First-principles data

| Formula | Space group | System | Theory | Remark | Result |
|---|---|---|---|---|---|
| NiZrGe | #186 | (11-20) surface plane, 6.1 Å thick film | r2SCAN | - | mean density of states in a window of roughly ±0.2 eV centred on EF 1.054 states/eV per atom |
| half-Heusler NiTiGe | #216 | - | LDA | - | G_Hill 93.96 GPa; Hill-averaged Young's modulus 238.6 GPa; C11 281.9 GPa; C12 117.8 GPa; C44 102.9 GPa; Poisson's ratio νH in the Hill approximation 0.270 |
| Ni4PtCo2 | #44 | - | r2SCAN-L | - | computed band gap 0.0 eV |
| Co3NiSi8 | P4/mmm | Mn substituting for Co (site 1 of 2), 1 in 12 | r2SCAN+rVV10 | - | mean density of states in a window of roughly ±0.4 eV centred on EF 0.326 states/eV per atom |
| Mo4SSe2Te5 | Cm | neutral Mo vacancy (site 1 of 4), 24-atom cell | TASK | - | computed electronic gap between occupied and empty levels 0.097 eV |
| Ni4Pt2Co3 | #12 | (110) surface plane, 9.7 Å thick film | PBEsol | - | magnetization M 1.0 μB per atom |
| Bi3O4Br | #123 | neutral V_Bi (8-fold site), 32-atom cell, chemical potentials of the pure elements | HSE06 | doubtful: it includes the strain energy of another functional's geometry | ΔEf 6.5 eV |
| SrIrCuO5 | C2/c | (110) surface, 10.1 Å film | PBEsol | - | magnetization M 0.0 μB per atom |